Calculated properties

Ge_In in TaNb6In (Pm-3, no. 200) (1 in every 4 substituted) was studied in DFT-PBEsol, where its density of states within about 0.4 eV of the Fermi level equals 0.903 states/eV per atom.
Ba_i× in CsBaIrH6 (F-43m, no. 216) (72-atom cell, chemical potentials of the pure elements) was studied in DFT-PBEsol, where its defect formation energy equals 1.81 eV.
Within WC, CaRuCoSi2(100) surface (I-4m2, no. 119) (slab thickness = 12.0 Å) is found to have a density of states within about 0.2 eV of the Fermi level of 0.618 states/eV per atom.
ordered Mg0.25Zn0.75O(001) surface (C2/m, no. 12) (slab thickness = 11.1 Å) was studied in DFT-HSE06, where its mean distance to the nearest neighbour equals 1.908 Å, its distance between the film's outermost nuclei equals 8.791 Å and its shortest distance between two atoms equals 1.844 Å.